At the PBEsol+DMFT level, Mn4Rh4Ir3RuSi4 (P-43m, no. 215) shows a maximum PM-phase persistent d-shell moment of 3.769 μB and an instantaneous d-shell moment (maximum over sites) of 3.894 μB.
At the PBEsol+DMFT level, Sc3RhCo2 (I4/mmm, no. 139) (under an applied pressure of 1.5 GPa) shows a maximum PM-phase persistent d-shell moment of 0.248 μB, an instantaneous d-shell moment (maximum over sites) of 1.434 μB and a quasiparticle mass renormalisation of 1.447.